DFT results

When the reaction AlCpCl2* → AlCl2* + (Cp)* on Al/Rh-terminated RhAl(110) is calculated with optB88-vdW//rev-vdW-DF2 (remark: this method puts whole depositions too far uphill), the ΔE_rxn (species adsorbed separately) is 0.01 eV. When the reaction Si-N + CH3OH → Si-OCH3 + H-N of one molecule with one Si-N bond in Si₄₄N₆₂H₂₆ supercell representing amorphous SiN:H with 20 at% H (at one 1.74 Å bond picked as typical, with the attacked Si bonded to 1 H and 3 N, and the leaving N to 3 Si at angles of 111° and 126° to the bond, in the product) is calculated with r2SCAN+rVV10 (remark: the glass is a bond-switching model; the attacked bond doesn't fully break), the distance between the attacked Si and the leaving N is 1.90 angstrom, the distance between the attacked Si and the O of the molecule is 1.84 angstrom, the separation between the incoming molecule's O and the transferred H is 1.87 angstrom and the separation between the departing nitrogen and the hydrogen being transferred is 1.03 angstrom. When a vacuum-separated ZrO₂ (001) slab containing 6 cation planes and constructed from the tetragonal structure (space group P42/nmc) (indexed on a 3.6 × 3.6 × 5.2 Å cell, with 1 × (O replaced by NH) on each face per 26 Å² cell) is calculated with one-shot HSE06 on r2SCAN+rVV10 orbitals and geometries (remark: this method missed its lab check; sensitive to the arrangement of H; the k-mesh can miss a band edge), the average bulk-referenced IP of the two surfaces is 7.86 eV. We ran LAK on LaMgRh (space group Pnma) (r2SCAN structure, axes b < a < c) and found that its ballistic-limit conductance per cross-sectional area, current crossing the (111) plane is 0.328 ×10¹⁵ S/m². We ran HSE06 (partly with r2SCAN force constants) + T-matrix and Boltzmann transport on a vacancy on N's site in beta-Si3N4 (space group P63/m) (2c (on the threefold axis) N site, charge +1, no free-carrier scattering, 1e20 defects/cm³, averaged over directions) (remark: the same calculation in r2SCAN missed its lab check on dopants that give free carriers; the defect's scattering is probably a little low; this method makes the pure crystal's conductivity far too high; a lower structure may have been missed; this charge state may not be the stable one) and found that its 300 K thermal resistivity rise due to defects is 4.7 m K/kW. We ran PBE0-D3(BJ)//ωB97X-D3(BJ) on the gas-phase dissociative ionization e⁻ + BBr2I → BBrI + Br⁺ + 2 e⁻ (remark: not checked against measurements) and found that its thermochemical threshold at 0 K is 15.91 eV. We ran DFT-r2SCAN on wurtzite AlN with substitutional Zn (2.08% of cations) and substitutional O (2.08% of anions) (stress-free, one quasi-random Al47ZnN47O cell, uniform polarization reversal through the layered hexagonal structure) (remark: the same calculation in r2SCAN+rVV10 missed its lab check; real films switch at far lower fields) and found that its E_c,int from the path's maximum slope, forward direction is 32.3 MV/cm and its intrinsic switching field from the maximum slope of the energy path, backward is 32.6 MV/cm. When a regular In-O bond near the interface of amorphous Al2O3 on amorphous InGaZnO4 (2.0 Å into the amorphous InGaZnO4 from interface 1, total charge 0, reaction: In-O + NH3 → In-NH2 + H-O) is calculated with DFT-HSE06 (remark: one path at one site in one model; the bonds that change differ from those named; an end point may not be fully relaxed; more than one step, with one saddle converged; not checked against measurements), the saddle-point energy relative to the neutral site and NH₃ at infinite separation is 1.24 eV. We ran rev-vdW-DF2 on conversion of the ring substituent C(CH₂)(CH₃) to C(CH)(CH₃) in adsorbed cyclo[C(C(CH₂)(CH₃))CHCHC(CH₃)CHCH], with release of H* onto Ru(101̄1) and found that its C–H distance in the transition state, breaking bond is 1.63 angstrom, its TS imaginary mode frequency with a frozen slab (absolute value) is 813 cm^-1, its net Bader charge on the adsorbate in the activated complex is -0.72 e and its ΔZPE‡ (forward) is -0.13 eV. When initially bare Cu(110), after adsorbing 5.6 Cl per nm² (0.72 nm² cell) is calculated with r2SCAN+rVV10 (remark: from a provisional projection), the mean ICOHP in the starting surface of the copper–copper back bonds that remain intact, surface Cu subsequently bonded to 1 added Cl is -0.93 eV and the average back-bond ICOHP to Cu after surface modification (unbroken bonds, surface Cu with 1 added Cl) is -0.84 eV. We ran rev-vdW-DF2//r2SCAN+rVV10 on the etch step H2O2(g) → H2O (near the surface, with no covalent bond to it) + O (on its neighbour Si and a further Si), with the surface's Si-Si parted (the first reaction of H2O2 near the Si-Si back bond of (*Si)2(*SiH)SiH) on H-terminated Si(100)-(2×1), one H per dimer atom (1.18 nm² cell) (remark: not checked against measurements) and found that its pre-reaction adsorption energy, negative for a bound state is -0.27 eV and its reaction energy referenced to the separated reactants is -4.67 eV. When a C atom (bonded to 3 H and N; one of 8 alike) of intact adsorbed Ti(NMe2)4 on (2×2) phase of fcc-site O on Ir(111) at 1/4 ML coverage (coverage 0.98 per nm²) is calculated with RPBE ΔSCF on r2SCAN+rVV10 geometries (remark: not checked against measurements; partly dissociated, with a bond stretched by over 18%), the C 1s core-electron binding energy shift (ΔCEBE) referenced to C attached to 3 H and one N in gaseous Ti(N(CH3)2)4 after addition of the work function of the surface without adsorbates is -0.64 eV. We ran B2GP-PLYP-D3(BJ)//ωB97X-D3(BJ) on the gas-phase dissociative ionization e⁻ + SbF4 → SbF3⁺ + F + 2 e⁻ (remark: not checked against measurements) and found that its thermochemical threshold at 0 K is 13.59 eV. We ran RPBE//rev-vdW-DF2 on Al(CH₃)-covered Al-terminated Al₃Ta(110) (1.4 nm² cell) (remark: not checked against measurements) and found that its mean energy of formation per adsorbate from Al(s), CH₄(g) and H₂(g) at 0.7 per nm² is 0.87 eV, its mean energy of formation per adsorbate from Al(s), CH₄(g) and H₂(g) at 5.7 per nm² is 0.53 eV, its mean energy of formation per adsorbate from Al(s), CH₄(g) and H₂(g) at 8.6 per nm² is 0.63 eV, its mean energy of formation per adsorbate from Al(s), CH₄(g) and H₂(g) at 9.3 per nm² is 0.73 eV, its mean energy of formation per adsorbate from Al(s), CH₄(g) and H₂(g) at 10.0 per nm² is 0.85 eV and its mean energy of formation per adsorbate from Al(s), CH₄(g) and H₂(g) at 11.5 per nm² is 1.12 eV. We ran unimolecular rate theory on ωB97M(2)//PBE0-D3(BJ) on gaseous Sc(MeCp)3 (10 Pa in 100 Pa of N2) (remark: the same calculation in ωB97M-V missed its lab check on main-group rates; faster routes may be missing) and found that its log10 of an upper bound on the total one-step unimolecular decomposition rate in s⁻¹ at 100 °C is -13.5, its log10 of an upper bound on the total one-step unimolecular decomposition rate in s⁻¹ at 200 °C is -8.0, its log10 of an upper bound on the total one-step unimolecular decomposition rate in s⁻¹ at 300 °C is -4.4, its log10 of an upper bound on the total one-step unimolecular decomposition rate in s⁻¹ at 400 °C is -1.8 and its T(k_tot,upper = 0.01 s⁻¹) for one-step unimolecular decomposition is 390 °C. When gaseous IrCp(CO)(CNMe) (name: carbonyl(cyclopentadienyl)(methyl isocyanide)iridium) is calculated with PBE0-D3(BJ)//ωB97X-D3(BJ) (remark: not checked against measurements), the vertical ionization potential is 6.72 eV and the IE_ad is 6.55 eV. We ran ωB97X-D3(BJ) on gaseous Fe(CO)3(NMe3)⁺ (quartet, cation of: tricarbonyl(trimethylamine)iron) (remark: a ground state's spin is unsure) and found that its Hirshfeld charge on Fe is 0.15 e, its net Hirshfeld charge of each carbonyl (CO) ligand is 0.15 e, its Hirshfeld charge on the trimethylamine ligand is 0.39 e, its Fe Hirshfeld spin population is 2.75, its Hirshfeld spin population on each CO ligand is 0.05 and its Hirshfeld spin population on the trimethylamine ligand is 0.09. When an N dangling bond (backed by two Si) near the interface of Si₃N₄ on the polar faces of GaN (5.2 Å into the amorphous Si3N4 from interface 1, the Ga face, (0001), of GaN against Si3N4, total charge 0, reaction: N• + H2 → N-H + H) is calculated with r2SCAN+rVV10 (remark: one path at one site in one model; not checked against measurements), the formation energy of the initial state from the neutral dangling bond and gas-phase H₂ is 0.30 eV, the E_TS − E(DB⁰) − E(H₂, gas) is 0.89 eV, the final-state energy on the reaction path, measured from the unreacted neutral dangling bond and isolated H₂ is 0.17 eV and the reaction energy at infinite separation of reactants and products is 0.26 eV. When W-site Sn (SnW) in 2H-WSe₂ (space group P6₃/mmc) is calculated with DD-RSH-CAM (remark: a charge may not be stable), the highest stable charge state is 1 e. When the aqueous cleavage of the Si-O bond of Si(CH2Cl)(OH)2-OSiH3 (a cluster model of a low-k film or a silane's monolayer) by HF2⁻ (3 further explicit waters, etchant at 1 mol/L, associative path) is calculated with r2SCAN-D4/SMD//B3LYP-D4 (remark: this method missed its lab check), the free energy of activation ΔG_act (25 °C, max. rise from reactants or any prior minimum) is 49.1 kJ/mol and the log10 of the Eyring rate constant per bond (s⁻¹) at 25 °C and 1 M etchant is 4.2. We ran RPBE-D3//r2SCAN+rVV10 on EtOH adsorbed on α-cristobalite SiO2(101) with 4.9 F per nm² (coverage 0.61 per nm², intact) (remark: not checked against measurements) and found that its adsorption energy E_ads (negative = exothermic) is -0.37 eV. When 6.25 cat.% Sn-doped tetragonal Hf₀.₅Zr₀.₅O₂ (P42/nmc) with 3.12% uncompensated O vacancies per O site (stress-free, one quasi-random Hf15Zr15Sn2O62 cell) is calculated with DFT-r2SCAN (remark: not checked against measurements), the smallest pseudocubic lattice constant is 5.086 angstrom, the intermediate pseudocubic lattice constant is 5.093 angstrom and the longest pseudocubic lattice parameter is 5.223 angstrom. We ran ωB97X-D3(BJ) on gaseous GaCl2(OSiMe3)⁻ (doublet, anion of: dichloro(trimethylsiloxo)gallium) and found that its highest Cl Hirshfeld spin population is 0.11 and its Hirshfeld spin population on the trimethylsiloxo ligand is 0.07. We ran r2SCAN molecular dynamics on the N primary knock-on atom (PKA) in AlN (space group P6₃mc) (wurtzite structure, bonded to 4 Al, 192-atom cell at 0 K, kicked about 3° off [000-1], 3° from pointing at a bonded neighbour, on a line that passes 0.1 Å from the Al atom 1.9 Å ahead) and found that its peak kinetic energy of any non-PKA atom (11.9 eV recoil) is 6.4 eV, its peak kinetic energy of any non-PKA atom (14.3 eV recoil) is 8.0 eV, its peak kinetic energy of any non-PKA atom (17.2 eV recoil) is 10.1 eV, its peak kinetic energy of any non-PKA atom (20.6 eV recoil) is 12.5 eV, its peak kinetic energy of any non-PKA atom (24.8 eV recoil) is 15.7 eV and its peak kinetic energy of any non-PKA atom (29.7 eV recoil) is 19.3 eV. We ran DFT-r2SCAN on a vacancy of Ti next to interstitial H in tetragonal SrTiO3 (space group I4/mcm) (charge -3) and found that its Bader charge of one O atom 1.5 Å from the defect center is -1.43 e, its Bader charge of one O atom 2.0 Å from the defect center is -1.23 e, its Bader charge of one O atom 2.1 Å from the defect center is -1.23 e, its mean Bader charge per atom for 2 O atoms lying 2.2 Å from the defect center is -1.23 e, its Bader charge of one O atom 2.6 Å from the defect center is -1.22 e and its mean Bader charge per atom for 2 Sr atoms lying 3.0 Å from the defect center is 1.62 e. When the reaction BHOC(CH3)(CHC(CH3)(O))* → acac* + BH* on Co(0001) (acac: acetylacetonate) is calculated with optB88-vdW//rev-vdW-DF2 (remark: the same calculation in rev-vdW-DF2 missed its lab check), the forward barrier E_a,fwd, referenced to the adsorbed reactant is 1.10 eV. When interstitial Si in C (space group Fd-3m) is calculated with DFT-r2SCAN (remark: the spin is unsure; a lower state may be missing), the N_unpaired (q = +1) is 1, the N_unpaired (q = -1) is 1, the N_unpaired (q = -2) is 0.0, the m_loc(Si), q = +1, PAW-sphere projection is -0.01 Bohr magnetons and the m_loc(Si), q = -1, PAW-sphere projection is -0.01 Bohr magnetons. We ran DD-PBE0 on V_O defect in amorphous InGaZnO₄ generated with a cooling rate of 3 K/ps (Fermi level at the conduction band minimum, against ½O2) (remark: a learned potential made the glass; not checked against measurements) and found that its SD over samples of the formation energy at the ground-state site, q = +2 is 0.23 eV and its SD over samples of the formation energy at the ground-state site, q = 0 is 0.16 eV. When a F interstitial defect (Fᵢ) in Ag (space group Fm3̄m) (most stable site, F next to 6 Ag) is calculated with DFT-r2SCAN (remark: rough, from a coarse k-mesh), the relaxation volume is 14.6 Å^3. We ran DFT-r2SCAN on an O atom (bonded to 3 In; to 4 In without the defect; 2.55 Å from the defect) at interstitial H (charge +1; as a hydroxyl; nearest metals In at 2.5 Å, In at 2.6 Å, In at 2.7 Å, In at 2.9 Å and In at 3.1 Å) in amorphous multicomponent oxide with In, Ga and Zn cations in a mole ratio of 10:1:1 (remark: such values missed their lab check; a learned potential made the glass; includes a lasting rearrangement of the glass) and found that its ¹⁷O QCC (C_Q) is 4.18 MHz and its asymmetry η_Q of the quadrupole coupling tensor is 0.71. When the first transition state in the aqueous cleavage of the B-O bond of B(OH)2-OH by H2O2 (keeping its O-O bond) (3 further explicit waters, etchant at 1 mol/L, associative path; at this point: B-O forms and H transfer) is calculated with ωB97M-V/SMD//B3LYP-D4, the Wiberg index of the scissile B–O bond to the leaving group is 0.83, the IAO atomic charge at the B centre is 0.91 e, the leaving-oxygen IAO charge is -0.77 e and the forming-bond B–O Wiberg index is 0.48. We ran r2SCAN+rVV10 on lone manganese atom on a free-standing one-layer 1T-HfSe₂ membrane with one missing Se atom in the top face (remark: not checked against measurements) and found that its penetration barrier from above, relative to the landing site is 1.51 eV and its E_a for penetration of the sheet from below, from the landing site is 1.40 eV.